Crystal, Case, Theory, Remark, Result
methylated amorphous SiO₂ with 2.8 Si-CH₃/nm² and 1.4 OH/nm² (model of SiOCH), "reaction O-H* + Ru(acac)2(CO)2 → O-Ru(acac)(CO)2* + Hacac (Ru(acac)2(CO)2 = bis(acetylacetonato)dicarbonylruthenium), 1.45 nm² cell, gas at 10 Pa", transition-state theory on r²SCAN+rVV10, "this method missed its lab check on sticking probabilities; one patch of a glass that a learned potential made; the product can fall back, so it assumes a further step that takes 1 s; the slab may have a lower form", "log10 of the net rate per site in s⁻¹, ignoring competing reactions (150 °C) -9.8; log10 of the net rate per site in s⁻¹, ignoring competing reactions (250 °C) -8.9; log10 of the net rate per site in s⁻¹, ignoring competing reactions (350 °C) -7.2; log10 of the net rate per site in s⁻¹, ignoring competing reactions (450 °C) -6.0"
bare ruthenium(0001), "reaction Ru(tmm)(CO)3 → C7H5O3Ru* + H* (by C-H scission; Ru(tmm)(CO)3 = tricarbonyl(trimethylenemethane)ruthenium) at a full inhibitor layer of 1,2,4-triazole (bound by triazole → C2H3N3*; 3.8 per nm²), 1.57 nm² cell, gas at 10 Pa", transition-state theory on r²SCAN+rVV10, not checked against measurements; assumes that the H is carried off; with estimated vibrations, "log10 of the net rate per site in s⁻¹, ignoring competing reactions (150 °C) -5.7; log10 of the net rate per site in s⁻¹, ignoring competing reactions (250 °C) -4.8; log10 of the net rate per site in s⁻¹, ignoring competing reactions (350 °C) -4.2"
amorphous Si3N4 with 4.3 NH2 and 4.3 NH per nm², "reaction Mo(CO)6 → MoC6O6(NH2)* (in which the surface's Si-N bond parts, with what it took from the surface in brackets) at a full inhibitor layer of hexafluoroacetylacetone (enol) (bound by Hhfac + NH2* → C5HO2F6* + NH3; 1.7 per nm²), less one molecule per cell,, 1.16 nm² cell, gas at 10 Pa", transition-state theory on r²SCAN+rVV10, not checked against measurements; its edge-sharing tetrahedra may be unusually reactive; one patch of a glass that a learned potential made; the slab has a lower form; with estimated vibrations, "log10 of the net rate per site in s⁻¹, ignoring competing reactions (150 °C) -12.1; log10 of the net rate per site in s⁻¹, ignoring competing reactions (250 °C) -10.2; log10 of the net rate per site in s⁻¹, ignoring competing reactions (350 °C) -9.1"